Simulation summary

Task: estimate the HSE06 hybrid DFT result for interstitial H in a non-crystalline In-Sn-Zn mixed oxide (In:Sn:Zn = 4:1:1 by moles of metal) (mean value over the sites) (remark: a learned potential made the glass; probably too shallow; leaves out levels buried in the valence band, so may be too shallow).
Answer: occupied Kohn–Sham level of H with respect to the conduction-band bottom at charge -1 -1.42 eV